anti-rutile dititanium nitride (-2.4% biaxial strain in the (100) plane) was studied in r2SCAN+D3(BJ), where its E(ε) − E(0) equals 13.75 meV/atom and its average in-plane stress (tensile positive) equals -7.822 GPa.
Within r²SCAN, Fe13Ge3 (space group Pm-3m) (+0.75% biaxial strain in the (001) plane) (remark: doubtful) is found to have an E(ε) − E(0) of -0.173 meV/atom and an average in-plane stress (tensile positive) of -0.070 GPa.
WIrO4 (space group Cmmm) (+1% biaxial strain in the (100) plane, other dimensions held) was studied in PET-OMAD-S (machine-learned potential), where its E(ε) − E(0) equals 4.306 meV/atom and its average in-plane stress (tensile positive) equals 6.076 GPa.
Within rigid-ion Morse (force field), LiNbO3-type ZnTiO3 (space group R3c) (+3.6% uniaxial strain along [0001], other dimensions held) is found to have an E(ε) − E(0) of 14.16 meV/atom and a uniaxial tensile stress (negative in compression) of 12.17 GPa.